Computed values

According to rev-vdW-DF2//r²SCAN+rVV10, the etch step H(g) → H (on its neighbour Si), with the surface's Si-Si parted (the first reaction of H• near the Si-Si back bond of (*Ge)(*GeCl)(*Si)SiCl) on Si0.5Ge0.5(100)-(2×1), with one Cl on each dimer atom (periodic surface cell, 1.22 nm² in area) (remark: not checked against measurements; one random arrangement of the alloy) has an adsorption energy before reaction (negative if bound) of -0.07 eV and a ΔE from the separated reactants to the product of -1.12 eV.
At the RPBE//r²SCAN+rVV10 level, the reaction P(SiH3)3(g) → P(SiH3)2* + SiH3* (dissociative adsorption) at the two atoms of one dimer (bare Ge and bare Ge) on H-terminated Ge(001)-(2×1) except at the reaction site (slab model with a 2.56 nm² lateral cell) (remark: not checked against measurements) shows an adsorption energy before reaction (negative if bound) of -0.11 eV and a ΔE_rxn from the separated reactants to the product of -0.72 eV.